{"formula": "SiW2", "sg": "I4/mcm", "xc": "r²SCAN", "D(EF) [per eV per atom]": 0.54}
{"formula": "Ni2RhB", "sg": "Cmcm", "xc": "r²SCAN", "D(EF) [per eV per atom]": 0.84}
{"formula": "MnMo6V5", "sg": "Immm", "xc": "r²SCAN", "D(EF) [per eV per atom]": 0.55}
{"formula": "SrAg6Si2", "sg": "P4/mmm", "xc": "r²SCAN", "D(EF) [per eV per atom]": 0.27}
{"formula": "CSnTh3", "sg": "Cmcm", "xc": "r²SCAN", "D(EF) [per eV per atom]": 0.74}
{"formula": "Li4Sm3Ge4", "sg": "Immm", "xc": "r²SCAN", "D(EF) [per eV per atom]": 0.23}
{"formula": "AgAl5Ga8", "sg": "I-4", "xc": "r²SCAN", "D(EF) [per eV per atom]": 0.37}
{"formula": "Co2MnZn", "sg": "P4/mmm", "xc": "r²SCAN", "D(EF) [per eV per atom]": 1.05}